According to r2SCAN, 4H-SiC (P63mc) with O on 6.25% of the C sites (3.0×10²¹ cm⁻³) (periodic array of neutral dopants, site beside 4 Si (hexagonal), at the undoped r2SCAN lattice, third-lowest competing form, moved to the site beside 4 Si (quasi-cubic), site symmetry m) (remark: not checked against measurements) has an energy relative to the preferred form with site symmetry m of 0.94 eV, a mean nearest-neighbour distance of oxygen of 2.021 angstrom, a minimum nearest-neighbour distance of O of 1.704 angstrom, a longest bond distance from O to its first coordination shell of 2.500 angstrom and a distance of O from the ideal lattice position of 0.70 angstrom.